Calculated properties

DFT (r2SCAN) gives Cr4 Rh1 Ru1 in F4̄3m, no. 216 an ε_2^inter(0.5 eV) of 114, an ε_2^inter(0.75 eV) of 75, an ε_2^inter(1 eV) of 63, an ε_2^inter(1.25 eV) of 46, an ε_2^inter(1.5 eV) of 50 and an ε_2^inter(2 eV) of 48. DFT (r2SCAN) gives Ca2 Ga2 Ni1 in C2/m, no. 12 an ε_2^inter(3 eV) of 7.6 and an ε_2^inter(5 eV) of 4.3. r2SCAN+rVV10 predicts that Ca1 Se3 Ti1 in P6₃/mmc, no. 194 has an ε_2^inter(0.5 eV) of 18, an ε_2^inter(0.75 eV) of 8.2, an ε_2^inter(1 eV) of 8.5, an ε_2^inter(1.25 eV) of 11, an ε_2^inter(1.5 eV) of 12 and an ε_2^inter(2 eV) of 7.9. DFT (r2SCAN) predicts that N1 Rh1 Zr6 in P1̄, no. 2 has an ε_2^inter(3 eV) of 15 and an ε_2^inter(5 eV) of 8.1. DFT (r2SCAN) gives HfIrGe in Pnma an ε_2^inter(3 eV) of 16 and an ε_2^inter(5 eV) of 11. DFT (r2SCAN) gives YIr3 in R-3m an ε_2^inter(3 eV) of 19 and an ε_2^inter(5 eV) of 7.8. DFT (r2SCAN) gives Ba3 La1 O9 Sb2 in P3̄m1, no. 164 an ε_2^inter(0.5 eV) of 0.00, an ε_2^inter(0.75 eV) of 0.00, an ε_2^inter(1 eV) of 0.00, an ε_2^inter(1.25 eV) of 0.00, an ε_2^inter(1.5 eV) of 0.00 and an ε_2^inter(2 eV) of 0.94. DFT (r2SCAN) predicts that MgPt6B3 in Cm has an ε_2^inter(3 eV) of 14 and an ε_2^inter(5 eV) of 7.9.